Mo8CdCa7Ba8F56 in P1, triclinic
functional: r2SCAN+U
remark: the magnetic order is undecided
net magnetic moment μ: 0.30 μB per atom

AlGaV4N2 in P-6m2, hexagonal
functional: DFT-r2SCAN
net magnetic moment μ: 0.00 μB per atom

ordered Ga0.25Al1.75O3 in R-3, rhombohedral
functional: DFT-r2SCAN
net magnetic moment μ: 0.00 μB per atom

Ba2Ni2Ga in R-3m
functional: vdW-DF-cx
net magnetic moment μ: 0.00 μB per atom

Zr3GeO in Cmcm, orthorhombic
functional: DFT-r2SCAN
net magnetic moment μ: 0.00 μB per atom

Ba2InSe4 in P21/c
functional: r2SCAN+rVV10
net magnetic moment μ: 0.00 μB per atom

HgZn3S4 in Pmn21
functional: DFT-r2SCAN
net magnetic moment μ: 0.00 μB per atom

Bi16La16O47Se in P1, triclinic
functional: B3LYP
net magnetic moment μ: 0.00 μB per atom

Zr3YN4 in R-3m, rhombohedral
functional: DFT-r2SCAN
net magnetic moment μ: 0.00 μB per atom

HgAg2SiSeS3 in Cm, monoclinic
functional: DFT-HSE06
net magnetic moment μ: 0.00 μB per atom

GaSc3O6 in Ia-3, cubic
functional: r2SCAN+rVV10
net magnetic moment μ: 0.00 μB per atom

Al2PbGe2O8 in P21/c, monoclinic
functional: r2SCAN+rVV10
net magnetic moment μ: 0.00 μB per atom